Simulation summary

- Fe3CuPtNi7 in Pmmm: LDA density of states within about 0.4 eV of the Fermi level 0.990 states/eV per atom, spin polarisation near the Fermi level -59.46 %, largest spin moment on one atom 2.789 μB
- SnIn2Se4 in R-3m, R-3m site ordering, fraction of unlike pairs = 40%: SG4 density of states within about 0.4 eV of the Fermi level 0.152 states/eV per atom
- ZrWN2 in P-6, biaxially strained by -2% in the (0001) plane: r2SCAN density of states within about 0.4 eV of the Fermi level 0.160 states/eV per atom, energy relative to the unstrained cell 19.02 meV/atom, mean in-plane stress, positive in tension -12.80 GPa
- Ba3SrFe2Se9 in P3m1, at 6 GPa: LDA (remark: not the ground state) density of states within about 0.4 eV of the Fermi level 0.820 states/eV per atom, spin polarisation near the Fermi level -6.19 %, largest spin moment on one atom 2.341 μB
- Au8Ba2Bi3Sb in Pm: PBEsol density of states within about 0.4 eV of the Fermi level 0.314 states/eV per atom
- BaCuTeO6 in P-31m: PBEsol density of states within about 0.4 eV of the Fermi level 0.440 states/eV per atom, energy relative to the P312 order 219.5 meV/atom
- TaNi7 in C2/m, moments aligned ferromagnetically: PBEsol density of states within about 0.4 eV of the Fermi level 1.427 states/eV per atom, largest spin moment on one atom 0.007 μB
- TiCr2AlC2 in P63/mmc: HISS density of states within about 0.4 eV of the Fermi level 0.183 states/eV per atom, spin polarisation near the Fermi level -16.56 %, largest spin moment on one atom 2.322 μB
- MnFePtNi in Imm2: PBEsol+SOC density of states within about 0.4 eV of the Fermi level 1.301 states/eV per atom, largest spin moment on one atom 2.711 μB, largest orbital moment on one atom, in size 0.075 μB
- ordered Co2Si0.5Ge0.5 in Pmn21: r2SCAN+rVV10 density of states within about 0.4 eV of the Fermi level 0.703 states/eV per atom, spin polarisation near the Fermi level -38.92 %, largest spin moment on one atom 1.140 μB
- Sn2CdTe3 in C2/c: r2SCAN density of states within about 0.4 eV of the Fermi level 0.142 states/eV per atom
- MnIr3O8 in R-3m: rev-vdW-DF2 density of states within about 0.4 eV of the Fermi level 0.695 states/eV per atom, spin polarisation near the Fermi level 1.39 %, largest spin moment on one atom 2.836 μB
- Ti2PtAl3 in P63/mmc, biaxially strained by +3% in the (0001) plane: MS-B86bl density of states within about 0.4 eV of the Fermi level 0.576 states/eV per atom, spin polarisation near the Fermi level -16.28 %, largest spin moment on one atom 0.985 μB
- Mg5Pt6Al in Immm: PBEsol+SOC density of states within about 0.4 eV of the Fermi level 0.235 states/eV per atom
- Sn5HgSe6 in C2/m: r2SCAN-L density of states within about 0.4 eV of the Fermi level 0.280 states/eV per atom
- beta-NbPt3: GAM density of states within about 0.4 eV of the Fermi level 0.528 states/eV per atom
- Nb6Mo5Ni in Immm: r2SCAN-L density of states within about 0.4 eV of the Fermi level 0.746 states/eV per atom
- Ti6AlGa2N3 in C2/m, lattice fixed to that of Zr6AlGa2N3: r2SCAN density of states within about 0.4 eV of the Fermi level 0.620 states/eV per atom
- Ag4In3Sn3 in P2/c, on the lattice of Ni4In3Sn3: HSE06 density of states within about 0.4 eV of the Fermi level 0.248 states/eV per atom
- Zr2WMoS8 in Pmm2: r2SCAN+D3(BJ) density of states within about 0.4 eV of the Fermi level 0.507 states/eV per atom
- Pt5NiSi6 in C2/m, lattice fixed to that of Co5NiSi6: r2SCAN density of states within about 0.4 eV of the Fermi level 0.212 states/eV per atom
- ordered CuGaSe1.75Te0.25 in P3m1: TASK density of states within about 0.4 eV of the Fermi level 0.462 states/eV per atom
- NiSb4Te7 in P-3m1, at 2 GPa: r2SCAN+rVV10 (remark: doubtful: the average over energy may be far from the value at the Fermi level itself, and can even change the other way) density of states within about 0.4 eV of the Fermi level 0.442 states/eV per atom
- ScICl in P1, P1 ordered phase: r2SCAN+D3(BJ) (remark: doubtful: the cells may differ in a second way, such as a distortion that only some of them made, so their differences needn't come from the stated change) density of states within about 0.4 eV of the Fermi level 0.635 states/eV per atom